Task: estimate the r²SCAN result for Mn3BiSb2 (space group R-3m).
Answer: volumetric mass density 7.47 g cm⁻³, decomposition energy (negative if stable) 30 meV per atom, atomisation energy per atom 2.98 eV atom⁻¹ and electronic density of states at the Fermi level N(EF) 0.36 per eV per atom

Task: estimate the r²SCAN result for TlSb2O6 (space group P-31m).
Answer: volumetric mass density 7.09 g cm⁻³, decomposition energy (negative if stable) 41 meV per atom, atomisation energy per atom 4.03 eV atom⁻¹ and electronic density of states at the Fermi level N(EF) 0.27 per eV per atom

Q: What does r²SCAN give for potassium cyanate (KOCN) (space group Ima2)?
A: The volumetric mass density is 2.11 g cm⁻³ and the atomisation energy per atom is 5.11 eV atom⁻¹.

Task: estimate the r²SCAN result for B2CO (space group I-4m2).
Answer: volumetric mass density 2.49 g cm⁻³, decomposition energy (negative if stable) 220 meV per atom and atomisation energy per atom 6.61 eV atom⁻¹